Computed values

r2SCAN+SOC gives holes in CuCd2GaS4 (Cm) (remark: The undoped crystal's own electrons and holes change the coefficient by 10 μV/K or more up to 10¹⁸ per cm³ at 300 K, up to 10¹⁹ at 600 K and up to 10²⁰ at 900 K, and the second set's often at heavier doping and lower temperature too. Those values, of which some even have their sign reversed, hang on the gap, and on giving electrons and holes the same relaxation time. r2SCAN usually makes a gap too narrow. HSE06 gives these bands a gap of 1.13 eV) a Seebeck coefficient at 600 K (doping 1e+18 per cm³) of -137 μV/K, a Seebeck coefficient at 600 K (doping 1e+19 per cm³) of 220 μV/K, a Seebeck coefficient at 600 K (doping 1e+20 per cm³) of 276 μV/K and a Seebeck coefficient at 600 K (doping 1e+21 per cm³) of 108 μV/K.
r2SCAN+rVV10 and r2SCAN gives NbSeO5 (P1) a largest longitudinal e of 2.29 C/m², a largest longitudinal d of 22.7 pC/N, a largest shear d of 40.5 pC/N, a size of hydrostatic d of 12.8 pC/N, a largest longitudinal g of 145 mV m/N and a largest thickness coupling k2 of 12.6 %.
r2SCAN+rVV10 predicts that Ga4BiAs3 (Amm2) (at a temperature of 600 K) has a median free path (heat carriers) of 29 nm, a median speed (heat carriers) of 2.0 km/s and a median lifetime (heat carriers) of 17 ps.
r2SCAN predicts that NaScGe2O6 (C2/c) (remark: without LO-TO splitting) has a highest zone-center phonon frequency of 911 cm-1.
r2SCAN predicts that ZnSnAsP (R3m) (at a temperature of 600 K) has a median free path (heat carriers) of 120 nm, a median speed (heat carriers) of 2.3 km/s and a median lifetime (heat carriers) of 47 ps.
r2SCAN+U and HSE06 predicts that NiMnP2O7 (C2) has a strongest infrared line of 1063 cm-1, a strongest infrared line's intensity of 1758 km/mol, a total infrared intensity of 8475 km/mol and a highest polar longitudinal frequency of 1219 cm-1.
r2SCAN+U predicts that PbFeO(BO3) (Pnma) has a mean on site force constant (Pb) of 135 N/m, a mean on site force constant (Fe) of 250 N/m, a mean on site force constant (B) of 586 N/m and a mean on site force constant (O) of 279 N/m.
r2SCAN predicts that RbGdO2 (R-3m) (at a temperature of 300 K) has a frequency below which heat is carried in 100 nm grains (50%) of 90 cm-1 and a frequency below which heat is carried in 100 nm grains (90%) of 176 cm-1.
r2SCAN and HSE06 predicts that Gd5Lu3O12 (I212121) has a largest longitudinal e of 0.02 C/m², a largest longitudinal d of 0.2 pC/N, a largest shear d of 0.5 pC/N, a size of hydrostatic d of 0.0 pC/N, a largest longitudinal g of 1.2 mV m/N and a largest thickness coupling k2 of 0.0 %.
r2SCAN+rVV10 gives BaLaAgTe2Se (Cmcm) a rms displacement at 298 K (Se, a) of 0.098 Å, a rms displacement at 298 K (Se, b) of 0.108 Å and a rms displacement at 298 K (Se, c) of 0.093 Å.
r2SCAN+U+rVV10 predicts that HfVBr6 (P-31m) (at a temperature of 300 K) has a lattice thermal conductivity within one 100 nm grain (a) of 0.49 W/(m K), a lattice thermal conductivity within one 100 nm grain (b) of 0.49 W/(m K) and a lattice thermal conductivity within one 100 nm grain (c) of 4.8 W/(m K).
r2SCAN+U predicts that Mn(HSO4)2 (P21/c) has an energy above hull of 0.0 meV/atom and a density of 2.63 g/cm³. Experiment gives it a density of 2.389 g/cm³ (298 K, pycnometry).